Calculated properties

formula  symmetry  method  compression modulus [GPa]  measured
monoclinic Ba3Au4Sb2  C2/m, No. 12  r²SCAN+rVV10  54  -
rhombohedral MgCdO2  R-3m, No. 166  r²SCAN  154  -
Dy3Pt2Ga9  Immm  r²SCAN  101  -
TiCoNiAl  F-43m  r²SCAN  175  -
monoclinic LiP  P2_1/c, No. 14  r²SCAN  43  -
NaAlSi3O8  P-1  r²SCAN  62  bulk modulus = 57 GPa (albite, ultrasonic)
cubic TiFeNiAl  F-43m, No. 216  r²SCAN  166  -
tetragonal La5AgGa4  P4/mmm, No. 123  r²SCAN  55  -
orthorhombic AgZn6Ga2  Immm, No. 71  r²SCAN  75  -
monoclinic CsCr5Se8  C2/m, No. 12  r²SCAN  52  -
tetragonal MgPdPt4As  P4/mmm, No. 123  r²SCAN  191  -
tetragonal ThSb2  P4/nmm, No. 129  r²SCAN+rVV10  80  -